Computed values

[DFT-r2SCAN] Ta6FeP2 (tantalum iron phosphide) (P-62m, hexagonal), +1.12% shear strain between [1-100] and [11-20]: average nearest-neighbor distance ⟨d_NN⟩ = 2.555 angstrom, shortest Fe–X distance (X in the first shell) = 2.430 angstrom, maximum distance from Fe to its first-shell neighbors = 2.441 angstrom
[PBE0] HfRe2S3Se2Te (Cm, monoclinic), -0.8% biaxial strain in the (001) plane (remark: doubtful: the step to a band edge, which was taken from another method's bands, may not hold here): calculated direct band gap = 2.097 eV
[DFT-HSE06] ordered Mg0.4Zn0.6S (Imm2, orthorhombic), -0.5% uniaxial strain along [010]: volume per atom = 21 A^3/atom
[MACE-MPA-0 (machine-learned potential)] KIrTe2 (potassium iridium telluride) (R-3m, rhombohedral): volume per atom = 29 A^3/atom
[HSE06+D3] α-CO (P213), -3.6% uniaxial strain along [001] (remark: doubtful: the cells may differ in a second way, such as a distortion that only some of them made, so their differences needn't come from the stated change): calculated electronic band gap = 7.9 eV
[DFT-r2SCAN] Ti5Se4 (I4/m): DOS near E_F (about ±0.2 eV) = 0.722 states/eV per atom
[DFT-PBEsol] Mg3BN3 (P4/mmm, tetragonal) (remark: doubtful: the gap is so narrow that the bands may be inverted): electron effective mass = 0.24 m_e
[LAK] CdOsBr6 (cadmium osmium bromide) (R-3, rhombohedral): optical reflectivity at a wavelength of 589 nm = 14.17 %, refractive index at 589 nm = 2.155, optical extinction coefficient at a wavelength of 589 nm = 0.298, refractive index at 193 nm = 1.623, optical extinction coefficient at a wavelength of 193 nm = 1.014